Calculated properties

Formula  Space group  Theory  a [Å]  Lattice constant c [Å]  Density [g/cc]  avg. NN distance r_NN [Å]  Mean S–neighbor distance (6 nearest neighbors) [Å]  experimental value
ytterbium oxysulfide  P-3m1  hybrid DFT (HSE06)  3.691  6.462  8.932  2.325  2.814  a = 3.723, c = 6.503 Å (La2O3 type), density 8.69 g/cm³ (X-ray)